Relaxed structures from a DFT study of SiH3SiHSiH3 adsorbed on Si-terminated TaSi2(10-12) precovered with 3.9 N(CH3)2 per nm²

They can include metastable forms and reference structures, such as a clean host or a free molecule. Learned potentials proposed many of the starting structures, and made any amorphous part.

A slab (C12H43N6Si63Ta27), relaxed in rev-vdW-DF2 with the first 45 atoms held:
151
Lattice="14.3049 0 0 -4.6427 10.6756 0 0 0 25" pbc="T T F"
Si 10.787 1.638 6
Si 6.519 2.264 6.038
Si -0.298 5.197 6
Si 9.74 5.822 6.038
Si 2.923 8.755 6
Si -1.344 9.381 6.038
Si 13.721 0.529 6.488
Si 2.636 4.087 6.488
Si 5.857 7.646 6.488
Ta 8.317 0.564 6.88
Si 4.068 1.101 6.86
Ta 11.538 4.123 6.88
Si 7.289 4.66 6.86
Ta 0.454 7.681 6.88
Si 10.509 8.218 6.86
Ta 0.257 3.004 7.31
Ta 3.478 6.563 7.31
Ta 6.698 10.121 7.31
Ta 1.67 0.107 7.74
Ta 4.891 3.665 7.74
Ta 8.112 7.224 7.74
Si 9.069 3.049 7.759
Si -2.015 6.607 7.759
Si 1.205 10.166 7.759
Si 12.182 1.921 8.132
Si 1.098 5.48 8.132
Si 4.319 9.038 8.132
Si 6.761 2.045 8.581
Si 2.493 2.671 8.62
Si 9.981 5.604 8.581
Si 5.714 6.229 8.62
Si -1.103 9.162 8.581
Si 8.935 9.788 8.62
Si 9.695 0.936 9.069
Si -1.389 4.494 9.069
Si 1.831 8.053 9.069
Si 0.042 1.508 9.442
Si 3.263 5.067 9.442
Si 6.483 8.625 9.442
Ta 4.291 0.971 9.461
Ta 7.512 4.53 9.461
Ta 10.733 8.088 9.461
Ta 10.536 3.411 9.891
Ta -0.548 6.97 9.891
Ta 2.672 10.528 9.891
Ta 11.943 0.52 10.28
Si 5.045 3.46 10.342
Ta 0.867 4.084 10.291
Si 8.286 7.002 10.318
Ta 4.082 7.641 10.293
Si -2.831 10.562 10.296
Si 8.154 2.317 10.726
Si 11.394 5.865 10.702
Si 0.317 9.432 10.699
Si 12.792 3.078 11.16
Si 5.871 5.998 11.206
Si 1.697 6.642 11.173
Si 9.11 9.556 11.198
Si 4.903 10.188 11.156
Si 2.675 2.489 11.307
Si 8.881 4.875 11.652
Si -2.182 8.466 11.706
Si 5.677 1.355 11.782
Ta 0.269 1.415 12.029
Ta 3.498 4.973 11.99
Ta 6.707 8.538 11.997
Si 10.432 1.834 12.159
Si -0.698 5.431 12.18
Si 2.494 8.989 12.157
Ta 3.286 0.23 12.342
Ta 6.526 3.822 12.494
Ta 9.745 7.345 12.477
Ta 11.113 4.416 12.824
Ta 0.07 7.947 12.824
Si 12.218 0.296 12.891
Ta 7.959 0.791 12.881
Si 1.112 3.89 12.916
Si 4.306 7.449 12.92
Si 7.371 6.339 13.08
Si -3.764 9.84 13.112
Si 4.126 2.764 13.353
Si 8.895 3.146 13.534
Si -2.247 6.759 13.492
Si 0.894 10.292 13.547
Si 12.79 2.651 13.81
Si 1.852 6.165 13.821
Si 5.215 9.897 13.777
H 6.088 3.773 14.328
H 9.608 7.348 14.413
Si 9.638 5.657 14.619
N 6.761 0.132 14.822
N -1.263 7.541 14.804
H 2.551 0.939 14.92
H -2.127 9.474 14.912
Si 7.26 4.809 14.963
H 2.601 8.753 14.986
N 3.826 2.599 15.085
H 6.252 2.122 15.179
H -0.539 5.612 15.249
H 0.152 0.817 15.319
H 6.57 7.847 15.34
N 13.071 2.389 15.52
H 1.023 3.974 15.545
N 2.234 5.706 15.512
N 5.663 9.737 15.466
C -1.74 8.696 15.578
C 2.448 9.62 15.635
C 6.584 1.254 15.743
C 3.2 1.43 15.665
H 4.338 4.544 15.694
H 9.637 1.026 15.841
H 6.344 5.695 15.771
C -0.764 6.551 15.767
H 3.719 7.172 15.851
H 3.921 0.676 16.037
H 7.743 3.837 16.027
H 11.772 3.952 16.032
C 6.588 8.744 15.972
H 7.634 9.122 15.991
C -0.359 1.393 16.104
C 4.386 3.514 16.065
H -0.891 9.116 16.145
H 7.543 1.485 16.23
C 1.511 4.678 16.237
H 0.147 6.943 16.242
H 3.361 9.794 16.218
C 10.242 0.238 16.317
H 5.429 3.292 16.347
H -2.532 8.399 16.287
H 1.611 9.403 16.326
C 2.981 6.574 16.408
H 11.252 0.653 16.484
H 5.848 1.011 16.53
H 2.556 1.721 16.514
C 12.414 3.208 16.524
H -1.522 6.35 16.543
H 13.383 0.683 16.742
H 0.406 1.871 16.746
H 2.188 4.111 16.89
H 0.733 5.093 16.907
H 3.817 3.45 17.005
Si 9.684 5.97 16.963
H 2.332 7.264 16.986
H 6.316 8.448 17.003
H 3.535 5.967 17.146
H 11.782 2.596 17.196
H -1.151 3.735 17.156
H 5.165 10.673 17.307
H 8.43 6.647 17.423
H 10.828 6.791 17.473
H 9.768 4.636 17.636

A slab (C12H43N6Si63Ta27), relaxed in rev-vdW-DF2 with the first 45 atoms held:
151
Lattice="14.3049 0 0 -4.6427 10.6756 0 0 0 25" pbc="T T F"
Si 10.787 1.638 6
Si 6.519 2.264 6.038
Si -0.298 5.197 6
Si 9.74 5.822 6.038
Si 2.923 8.755 6
Si -1.344 9.381 6.038
Si 13.721 0.529 6.488
Si 2.636 4.087 6.488
Si 5.857 7.646 6.488
Ta 8.317 0.564 6.88
Si 4.068 1.101 6.86
Ta 11.538 4.123 6.88
Si 7.289 4.66 6.86
Ta 0.454 7.681 6.88
Si 10.509 8.218 6.86
Ta 0.257 3.004 7.31
Ta 3.478 6.563 7.31
Ta 6.698 10.121 7.31
Ta 1.67 0.107 7.74
Ta 4.891 3.665 7.74
Ta 8.112 7.224 7.74
Si 9.069 3.049 7.759
Si -2.015 6.607 7.759
Si 1.205 10.166 7.759
Si 12.182 1.921 8.132
Si 1.098 5.48 8.132
Si 4.319 9.038 8.132
Si 6.761 2.045 8.581
Si 2.493 2.671 8.62
Si 9.981 5.604 8.581
Si 5.714 6.229 8.62
Si -1.103 9.162 8.581
Si 8.935 9.788 8.62
Si 9.695 0.936 9.069
Si -1.389 4.494 9.069
Si 1.831 8.053 9.069
Si 0.042 1.508 9.442
Si 3.263 5.067 9.442
Si 6.483 8.625 9.442
Ta 4.291 0.971 9.461
Ta 7.512 4.53 9.461
Ta 10.733 8.088 9.461
Ta 10.536 3.411 9.891
Ta -0.548 6.97 9.891
Ta 2.672 10.528 9.891
Ta 11.947 0.521 10.275
Si 5.046 3.472 10.342
Ta 0.871 4.087 10.296
Si 8.281 7.005 10.322
Ta 4.084 7.639 10.275
Si -2.834 10.556 10.3
Si 8.155 2.317 10.729
Si 11.393 5.864 10.699
Si 0.318 9.422 10.698
Si 12.804 3.094 11.163
Si 5.88 5.993 11.195
Si 1.687 6.633 11.187
Si 9.111 9.548 11.203
Si 4.904 10.195 11.154
Si 2.653 2.471 11.296
Si 8.865 4.884 11.66
Si -2.187 8.45 11.717
Si 5.676 1.355 11.791
Ta 0.26 1.409 12.033
Ta 3.495 4.975 11.98
Ta 6.693 8.534 12.01
Si 10.433 1.838 12.145
Si 2.499 9.008 12.147
Si -0.671 5.415 12.196
Ta 3.304 0.201 12.328
Ta 6.518 3.826 12.514
Ta 9.733 7.332 12.492
Ta 11.103 4.409 12.814
Si 12.228 0.317 12.871
Ta 7.964 0.813 12.891
Si 4.322 7.529 12.857
Ta 0.082 7.946 12.85
Si 1.169 3.935 12.963
Si 7.331 6.333 13.114
Si -3.771 9.837 13.122
Si 4.11 2.764 13.262
Si 8.897 3.15 13.532
Si -2.243 6.719 13.476
Si 0.943 10.277 13.54
Si 12.79 2.665 13.819
Si 5.331 10.071 13.813
Si 2.233 6.611 13.926
H 6.068 3.754 14.364
H 9.633 7.323 14.431
Si 9.647 5.625 14.633
H 3.374 0.353 14.663
N -1.266 7.482 14.796
N 6.722 0.199 14.855
N 3.722 2.413 14.927
Si 7.305 4.724 14.993
H 2.852 8.903 15.005
H -2.349 9.299 14.993
H -0.316 5.628 15.183
H 4.794 7.207 15.223
H 6.972 8.155 15.231
H 6.007 2.138 15.31
H -0.092 0.659 15.397
H 2.025 1.238 15.436
C 3.123 1.182 15.362
N 12.998 2.372 15.536
N 5.816 9.896 15.486
H 4.044 4.374 15.589
N 2.863 6.411 15.598
C -1.797 8.584 15.614
C -0.725 6.487 15.732
C 2.509 9.709 15.657
C 6.416 1.267 15.817
H 6.476 5.588 15.898
H 9.515 1.034 15.999
C 3.757 3.393 15.985
H 7.806 3.687 15.985
H 11.82 4.036 16.023
C 6.825 8.967 15.957
C -0.452 1.377 16.148
C 4.14 6.929 16.059
H -0.957 9.104 16.105
H 7.807 9.461 16.104
H 3.528 0.864 16.345
H 7.34 1.55 16.345
H 0.064 6.975 16.311
H 1.668 9.337 16.273
H 3.327 10.007 16.322
C 10.199 0.289 16.436
H 2.761 3.49 16.448
H -1.506 6.138 16.425
H -2.48 8.199 16.39
C 12.459 3.293 16.521
H 1.317 5.258 16.493
H 5.689 0.91 16.57
H 0.422 1.85 16.639
H 11.133 0.815 16.698
H 4.67 6.173 16.667
H 4.013 7.829 16.694
H 4.469 3.095 16.784
C 2.125 5.947 16.763
H 13.308 0.817 16.932
H 6.526 8.519 16.925
Si 9.721 5.943 16.977
H -1.036 3.821 17.064
H 11.852 2.758 17.277
H 2.811 5.406 17.438
H 1.708 6.784 17.359
H 8.637 6.89 17.392
H 5.116 10.576 17.377
H 11.001 6.487 17.533
H 9.492 4.63 17.655

A slab (C12H43N6Si63Ta27), relaxed in rev-vdW-DF2 with the first 45 atoms held:
151
Lattice="14.3049 0 0 -4.6427 10.6756 0 0 0 25" pbc="T T F"
Si 10.787 1.638 6
Si 6.519 2.264 6.038
Si -0.298 5.197 6
Si 9.74 5.822 6.038
Si 2.923 8.755 6
Si -1.344 9.381 6.038
Si 13.721 0.529 6.488
Si 2.636 4.087 6.488
Si 5.857 7.646 6.488
Ta 8.317 0.564 6.88
Si 4.068 1.101 6.86
Ta 11.538 4.123 6.88
Si 7.289 4.66 6.86
Ta 0.454 7.681 6.88
Si 10.509 8.218 6.86
Ta 0.257 3.004 7.31
Ta 3.478 6.563 7.31
Ta 6.698 10.121 7.31
Ta 1.67 0.107 7.74
Ta 4.891 3.665 7.74
Ta 8.112 7.224 7.74
Si 9.069 3.049 7.759
Si -2.015 6.607 7.759
Si 1.205 10.166 7.759
Si 12.182 1.921 8.132
Si 1.098 5.48 8.132
Si 4.319 9.038 8.132
Si 6.761 2.045 8.581
Si 2.493 2.671 8.62
Si 9.981 5.604 8.581
Si 5.714 6.229 8.62
Si -1.103 9.162 8.581
Si 8.935 9.788 8.62
Si 9.695 0.936 9.069
Si -1.389 4.494 9.069
Si 1.831 8.053 9.069
Si 0.042 1.508 9.442
Si 3.263 5.067 9.442
Si 6.483 8.625 9.442
Ta 4.291 0.971 9.461
Ta 7.512 4.53 9.461
Ta 10.733 8.088 9.461
Ta 10.536 3.411 9.891
Ta -0.548 6.97 9.891
Ta 2.672 10.528 9.891
Ta 11.958 0.521 10.298
Si 5.052 3.461 10.332
Ta 0.877 4.085 10.314
Si 8.274 6.996 10.336
Ta 4.088 7.626 10.271
Si -2.793 10.562 10.345
Si 8.159 2.342 10.665
Si 11.412 5.876 10.721
Si 0.302 9.445 10.679
Si 12.792 3.15 11.144
Si 4.929 10.189 11.137
Si 1.684 6.672 11.193
Si 2.712 2.434 11.272
Si 5.894 5.986 11.299
Si 9.134 9.548 11.261
Si 5.635 1.375 11.724
Si -2.23 8.441 11.711
Si 8.848 4.902 11.757
Ta 0.284 1.425 11.974
Ta 3.455 4.984 12
Ta 6.681 8.502 12.035
Si 10.435 1.848 12.112
Si 2.515 9.01 12.107
Si -0.718 5.501 12.29
Ta 9.792 7.297 12.408
Ta 3.352 0.183 12.489
Ta 6.56 3.765 12.46
Ta 7.95 0.877 12.749
Ta 0.027 8.078 12.846
Si 12.206 0.095 12.935
Si 1.08 3.853 12.911
Ta 11.122 4.434 12.86
Si 4.251 7.47 12.866
Si 4.182 2.804 13.241
Si 7.393 6.318 13.24
Si -3.817 9.897 13.324
Si 12.623 2.325 13.395
Si 8.93 3.139 13.464
Si 1.174 10.417 13.554
Si 1.674 6.129 13.757
Si 4.926 9.807 13.791
Si -2.218 6.781 13.896
H 1.027 7.65 14.314
N 6.713 5.12 14.507
H 4.64 5.654 14.508
Si -1.088 9.514 14.847
N 12.165 3.195 14.889
N 9.759 9.847 14.929
Si 3.491 1.378 14.971
H 9.6 7.75 15.03
H 10.584 1.784 15.148
H 0.174 1.241 15.219
H -0.489 4.51 15.161
H 8.668 4.652 15.229
C 5.431 5.352 15.201
H 2.162 1.771 15.533
H 2.032 3.863 15.495
N 2.019 5.964 15.475
H 6.526 8.13 15.522
N 5.075 9.637 15.525
C 7.647 4.782 15.606
H 10.169 5.694 15.647
C -1.049 3.75 15.715
H 5.126 4.41 15.682
N -2.216 6.522 15.661
C 9.517 8.639 15.678
H -2.262 9.276 15.748
C -0.033 0.325 15.787
H 8.321 0.502 15.841
C 11.218 2.449 15.75
H 2.2 8.055 15.783
H 0.024 9.606 15.876
H -0.356 2.956 16.036
H 5.542 6.122 15.983
H 7.329 3.842 16.089
H -0.293 7.271 16.06
H 8.508 8.645 16.119
H 13.245 0.381 16.201
C 2.184 4.709 16.175
C 5.963 8.751 16.234
H 10.572 3.146 16.305
C 2.351 7.104 16.314
H 7.653 5.59 16.363
C 10.951 5.966 16.364
C 4.288 10.468 16.42
H 11.773 1.83 16.478
H 10.249 8.535 16.5
H 0.672 0.28 16.642
H -1.467 4.205 16.618
H 3.191 4.614 16.624
C -1.178 6.912 16.594
H 3.412 7.06 16.63
H 6.281 1.133 16.65
H 6.685 9.325 16.849
Si 4.861 1.527 16.871
H 11.223 5.064 16.942
H 5.407 8.09 16.928
H 1.45 4.623 17.002
H 3.604 9.855 17.039
H 9.585 0.362 17.11
H 10.535 6.683 17.098
H -0.864 6.057 17.223
H 1.732 7.117 17.232
H -1.531 7.708 17.281
H 4.863 2.927 17.419
H 4.28 0.654 17.942

A slab (C12H36N6Si60Ta27), relaxed in rev-vdW-DF2 with the first 45 atoms held:
141
Lattice="14.3049 0 0 -4.6427 10.6756 0 0 0 25" pbc="T T F"
Si 10.787 1.638 6
Si 6.519 2.264 6.038
Si -0.298 5.197 6
Si 9.74 5.822 6.038
Si 2.923 8.755 6
Si -1.344 9.381 6.038
Si 13.721 0.529 6.488
Si 2.636 4.087 6.488
Si 5.857 7.646 6.488
Ta 8.317 0.564 6.88
Si 4.068 1.101 6.86
Ta 11.538 4.123 6.88
Si 7.289 4.66 6.86
Ta 0.454 7.681 6.88
Si 10.509 8.218 6.86
Ta 0.257 3.004 7.31
Ta 3.478 6.563 7.31
Ta 6.698 10.121 7.31
Ta 1.67 0.107 7.74
Ta 4.891 3.665 7.74
Ta 8.112 7.224 7.74
Si 9.069 3.049 7.759
Si -2.015 6.607 7.759
Si 1.205 10.166 7.759
Si 12.182 1.921 8.132
Si 1.098 5.48 8.132
Si 4.319 9.038 8.132
Si 6.761 2.045 8.581
Si 2.493 2.671 8.62
Si 9.981 5.604 8.581
Si 5.714 6.229 8.62
Si -1.103 9.162 8.581
Si 8.935 9.788 8.62
Si 9.695 0.936 9.069
Si -1.389 4.494 9.069
Si 1.831 8.053 9.069
Si 0.042 1.508 9.442
Si 3.263 5.067 9.442
Si 6.483 8.625 9.442
Ta 4.291 0.971 9.461
Ta 7.512 4.53 9.461
Ta 10.733 8.088 9.461
Ta 10.536 3.411 9.891
Ta -0.548 6.97 9.891
Ta 2.672 10.528 9.891
Ta 11.942 0.519 10.285
Si 5.053 3.473 10.312
Ta 0.866 4.085 10.29
Si 8.259 6.992 10.302
Ta 4.086 7.629 10.306
Si -2.826 10.56 10.294
Si 8.174 2.32 10.7
Si 11.4 5.879 10.694
Si 0.317 9.427 10.706
Si 12.784 3.074 11.162
Si 1.687 6.639 11.183
Si 9.124 9.586 11.215
Si 4.916 10.191 11.168
Si 2.671 2.505 11.32
Si 5.924 6.038 11.274
Si 5.698 1.352 11.737
Si 8.879 4.92 11.714
Si -2.196 8.476 11.725
Ta 0.284 1.421 12.027
Ta 3.52 4.987 11.986
Ta 6.745 8.516 11.998
Si 10.378 1.871 12.198
Si -0.727 5.47 12.211
Si 2.478 9.017 12.168
Ta 3.287 0.249 12.337
Ta 6.557 3.8 12.355
Ta 9.723 7.37 12.38
Ta 11.142 4.405 12.776
Si 12.206 0.308 12.895
Ta 7.962 0.822 12.861
Si 1.1 3.907 12.904
Si 4.293 7.48 12.934
Ta 0.064 7.961 12.85
Si 7.395 6.212 13.225
Si -3.777 9.814 13.168
Si 4.18 2.76 13.312
Si -2.358 6.786 13.549
Si 8.884 3.279 13.602
Si 0.879 10.359 13.567
Si 12.846 2.695 13.796
Si 1.848 6.165 13.825
Si 5.148 9.798 13.763
N 6.778 0.25 14.814
N -1.268 7.561 14.809
H 2.499 8.855 15.047
H -2.031 9.542 14.953
H 6.434 2.302 15.138
N 4.026 2.783 15.06
H 2.652 1.199 15.185
H 5.071 4.604 15.221
H -0.602 5.6 15.247
H 0.323 1.004 15.316
H 6.038 7.514 15.408
N 13.106 2.44 15.509
H 1.142 3.901 15.527
N 2.199 5.727 15.524
N 5.583 9.571 15.45
C -1.717 8.718 15.604
C 6.717 1.416 15.704
C 2.42 9.754 15.667
H 9.955 0.96 15.782
C 3.377 1.73 15.822
C -0.842 6.532 15.772
C 4.678 3.806 15.868
H 3.563 7.293 15.876
H 11.629 3.855 16
C 6.257 8.412 16.003
H 7.36 8.541 16.022
C -0.27 1.498 16.099
H 7.717 1.586 16.136
H 4.086 0.978 16.219
C 1.538 4.649 16.231
H -0.873 9.072 16.223
H 3.363 9.893 16.212
C 10.424 0.085 16.26
H 0.045 6.89 16.315
H -2.559 8.44 16.265
H 11.501 0.306 16.381
C 2.857 6.654 16.425
H 1.594 9.613 16.39
H 6.01 1.242 16.534
C 12.327 3.165 16.499
H 5.519 3.406 16.462
H -1.653 6.326 16.496
H 3.977 4.249 16.583
H 13.509 0.711 16.676
H 2.83 2.151 16.682
H 0.42 2.008 16.798
H 2.236 4.145 16.92
H 0.697 4.996 16.863
H 2.148 7.307 16.978
H 5.917 8.232 17.041
H 11.735 2.472 17.128
H -1.321 3.746 17.175
H 3.436 6.1 17.186
H 5.349 10.631 17.273
